DFT results

At the GGA-PBEsol level, tetragonal K2CaCdSb2 (P-4m2) shows a shear modulus (Hill average) of 13.26 GPa, a Young's modulus (Hill average) of 33.47 GPa, an elastic constant C11 of 48.62 GPa, an elastic constant C12 of 10.69 GPa and an elastic constant C13 of 14.13 GPa.
According to PET-OMat-S (machine-learned potential), tetragonal TiCoPtAl (I-4m2) has a shear modulus (Hill average) of 66.10 GPa, a Young's modulus (Hill average) of 176.7 GPa, an elastic constant C11 of 217.5 GPa, an elastic constant C12 of 147.9 GPa, an elastic constant C13 of 159.5 GPa and an elastic constant C33 of 262.9 GPa.
According to GGA-PBEsol, tetragonal BeZnSn2As4 (I-42m) has a shear modulus (Hill average) of 37.16 GPa, a Young's modulus (Hill average) of 93.56 GPa, an elastic constant C11 of 100.9 GPa, an elastic constant C12 of 46.83 GPa, an elastic constant C13 of 48.16 GPa and an elastic constant C33 of 94.59 GPa.
At the PET-OMat-S+D3(BJ) (machine-learned potential) level, stannite Cu2HgGeTe4 (I-42m) shows a shear modulus (Hill average) of 17.86 GPa, a Young's modulus (Hill average) of 48.13 GPa, an elastic constant C11 of 68.42 GPa, an elastic constant C12 of 46.45 GPa, an elastic constant C13 of 45.18 GPa and an elastic constant C33 of 62.24 GPa.
According to GGA-PBEsol, KB2AsO6 (R-3) has a shear modulus (Hill average) of 44.23 GPa, a Young's modulus (Hill average) of 109.8 GPa, an elastic constant C11 of 231.3 GPa, an elastic constant C12 of 36.83 GPa and an elastic constant C13 of 34.43 GPa.
According to PET-OMat-S (machine-learned potential), rhombohedral Li2TlBiBr6 (R-3) has a shear modulus (Hill average) of 6.15 GPa, a Young's modulus (Hill average) of 15.88 GPa, an elastic constant C11 of 26.02 GPa, an elastic constant C12 of 9.19 GPa, an elastic constant C13 of 7.00 GPa and an elastic constant C33 of 17.96 GPa.
According to SevenNet-0 (machine-learned potential), BaHfAs2O8 (C2/m) has a shear modulus (Hill average) of 29.55 GPa, a Young's modulus (Hill average) of 73.88 GPa, a Poisson's ratio (Hill average) of 0.250, a longitudinal speed of sound in a polycrystal of 4.239 km/s, a transverse speed of sound in a polycrystal of 2.447 km/s and an elastic Debye temperature of 316.8 K.
At the PET-MAD-S 1.6 (machine-learned potential) level, Pb3CdSTe3 (R3m) shows a shear modulus (Hill average) of 18.14 GPa, a Young's modulus (Hill average) of 47.92 GPa, an elastic constant C11 of 66.18 GPa, an elastic constant C12 of 35.28 GPa, an elastic constant C13 of 33.66 GPa and an elastic constant C33 of 63.23 GPa.